First-principles data

Calculations on the gas-phase insertion HfF4 + SiF2 → Hf(SiF3)F3 with ωB97X-D3(BJ) yield an internuclear separation of the reacting Hf–F bond in the first reactant of 1.90 Å, a Mayer bond index for the Hf-F bond that reacts in the first reactant of 0.98 and a Hirshfeld stockholder charge of the first reactant's hafnium atom of 1.07 e. Calculations on the reaction Ni(CO)2* → Ni(CO)* + CO* on Al-terminated Ni2Al3(10-11) with harmonic transition-state theory on optB88-vdW//rev-vdW-DF2 (remark: the same calculation in rev-vdW-DF2 missed its lab check on barriers) yield a log10 of the rate constant of the forward reaction in s⁻¹ at 200 °C of 4.4, a log10 of the rate constant of the forward reaction in s⁻¹ at 300 °C of 5.9, a log10 of the rate constant of the forward reaction in s⁻¹ at 400 °C of 6.9 and a lg(k_rev/s⁻¹) at 300 °C, site-normalised, unit coverages of 8.4. Calculations on a vacancy on the Ga site near the interface of Al2O3 and As-terminated In0.5Ga0.5As (001) (interface 1, upper (001) surface of In0.5Ga0.5As, As-terminated, adjoining Al2O3: site 2.4 Å within In0.5Ga0.5As, bonded to 4 As) with hybrid DFT (HSE06) (remark: one site in one model; one charge is only metastable; includes a wider rearrangement of the stack; the carrier is trapped on other atoms nearby; not converged with the cell's size; this method missed its lab check) yield a (-2/-3) charge transition level above the a-Al2O3 VBM of 4.66 eV and a trap depth below the conduction band of amorphous Al2O3, -2/-3 transition of 0.78 eV. Calculations on the reaction F* + H* → HF(g) (recombinative desorption) at two neighbouring top atoms (Ge-F and Ge-H) on Ge(111) with H termination away from the reaction site (cell cross-section 1.25 nm² parallel to the surface) with RPBE//r²SCAN+rVV10 (remark: not checked against measurements) yield a net reaction energy to the desorbed, separated products of 1.41 eV, a reaction energy to the adsorbed products, before desorption of 1.31 eV and an energy cost of desorbing the gaseous product from the surface of 0.11 eV. With LAK on r²SCAN geometries, we obtain for an O atom (bonded to 4 Zn; 3.16 Å from the defect) at an O vacancy (charge +2; the missing O was bonded to 1 Ga and 3 Zn; nearest metals Zn at 2.3 Å, Zn at 2.4 Å, Zn at 2.6 Å, Ga at 3.0 Å and Zn at 3.4 Å) in amorphous In-Ga-Zn-O (In:Ga:Zn = 2:1:3) (remark: such values missed their lab check; a learned potential made the glass) an electric quadrupole coupling constant C_Q of the O-17 nucleus of -3.16 MHz. With rev-vdW-DF2, we obtain for SiH3SiH2 on the Ni/Si-terminated NiSi(010) surface (b < a < c setting) a d(H_ads–Si_surf), shortest of 1.66 Å. With r²SCAN+rVV10, we obtain for the reaction In(CH3)3(g) → In(CH3)2* + CH3* (dissociative adsorption; In(CH3)2 goes to the N rest atom and CH3 to the In adatom) at an adatom and the nearest rest atom (bare In and bare N) on clean InN(000-1) surface with indium adatoms in a (2×2) arrangement (cell cross-section 1.30 nm² parallel to the surface) an In–N distance for the bond formed in the reaction, in the product of 2.10 Å and a C–In distance for the bond formed in the reaction, in the product of 2.16 Å. With r²SCAN+rVV10 on r²SCAN geometries, we obtain for a single interstitial La atom in a-Y2Si2O7 (charge q = +3, average of all cells) (remark: not checked against measurements; a learned potential made the glass; a lower path may be missing) a barrier to diffuse 10 Å from its lowest-energy site of 4.12 eV. With optB86b-vdW on r²SCAN geometries, we obtain for Zr on V's site in V2N [P-31m] (rich limits set by the pure elements or spontaneous vacancies, ignoring other compounds) (remark: not checked against measurements) a Zr impurity formation energy in the V-rich limit, referenced to bulk Zr of 0.53 eV and a Zr impurity formation energy in the N-rich limit, referenced to bulk Zr of -1.11 eV. Calculations on a 0°-aligned GaSe bilayer with one layer shifting laterally from AbbA BccB to AbbA CaaC registry (out-of-plane pressure of 2 GPa, stacking labeled bottom to top, anions in uppercase) with r²SCAN+rVV10 (remark: not checked against measurements) yield a shear domain-wall energy per unit length in the FK model of 1.013 eV/nm, a tensile domain wall energy (Frenkel-Kontorova model) of 1.645 eV/nm and a width of a tensile stacking boundary according to the Frenkel-Kontorova model of 4.96 nm. With HSE06+rVV10 on r²SCAN+rVV10 geometries, we obtain for one Zr atom on a substrate-free 1H-MoSe2 single layer with an isolated Se vacancy in the upper atomic plane of Se (landing site when arriving from above, periodic 80-atom sheet) a HOMO energy referenced to vacuum at the atom-bearing face of -5.42 eV and an E_LUMO vs. vacuum level on the side with the atom of -3.64 eV. Calculations on one impact of a neutral 25 eV Ar atom on α-Al2O3(0001) hydroxylated to 15.3 bridging OH per nm² (normal incidence, aim point 0.1 Å from the highest-lying Al, line–atom distances 1.63 Å (H, 0.8 Å above top) and 1.67 Å (H, 0.8 Å above top), 0 K slab) with r²SCAN molecular dynamics (remark: the total energy wasn't well conserved; one trajectory, not a mean) yield a kinetic energy of the retained atoms at the end of the 205 fs run of 5.77 eV, an end-of-run PE gain (after 205 fs) of 7.04 eV and an accumulated damping loss E_damp to the surrounding solid at the last time step (t = 205 fs) of 7.51 eV.